DFT results

Ba4Hf3O10 [I4/mmm] by r2SCAN => average volume per atom 15 Å³ per atom
Hf0.75Mn0.25CoGe [Pnma, #62], random alloy by r2SCAN => average volume per atom 15 Å³ per atom